Simulation summary

According to r2SCAN+U, gadolinium orthoferrite (FeGdO₃) has a me*[100] of 2.8 m0, an electron effective mass along c of 9.4 m0 and an electron effective mass along b of 9.5 m0. At the r2SCAN+rVV10 level, At₃CuLi₂ [#9] shows a 3d orbital population per Cu atom (occupied states) of 9.9, a VBM-referenced center of mass of the occupied Cu 3d partial DOS of -1.00 eV, a 6p orbital population per At atom (occupied states) of 5.6 and a VBM-referenced center of mass of the occupied At 6p partial DOS of -2.58 eV. At the r2SCAN meta-GGA level, Ag2GaAl2 [R-3m] shows an Ag-4d N(EF) per eV per Ag atom of 0.035, a Ga-4s N(EF) per eV per Ga atom of 0.072, a Ga-4p N(EF) per eV per Ga atom of 0.22 and an Al-3p N(EF) per eV per Al atom of 0.24. According to r2SCAN meta-GGA, Ca₄Pt [#221] has a g(EF) of 0.61 per eV per atom.